When ZrCl4 adsorbed on α-quartz SiO2(10-10) with 7.6 vicinal silanols per nm² (coverage 0.76 per nm², intact) is calculated with HSE06-D3//r2SCAN+rVV10 (remark: the same calculation in r2SCAN+rVV10 missed its lab check), the adsorption energy (negative if bound) is -1.08 eV.

When a surface Hf atom (bonded to 3 O and 3 F, and to N of the adsorbate; 2.7 Å below the adsorbate-free surface's top heavy atom) beside intact adsorbed NH3 on am-HfO2 with a surface F concentration of 6.7 at./nm² (at a coverage of 0.84/nm²) is calculated with r2SCAN on r2SCAN+rVV10 geometries (remark: one small patch, and a learned potential made the glass; the surface is metastable, as it has a lower form; a bond of the surface opens), the Bader charge of Hf (ground state) is 2.67 e and the Bader charge of Hf (with the core hole, counting its charge) is 2.84 e.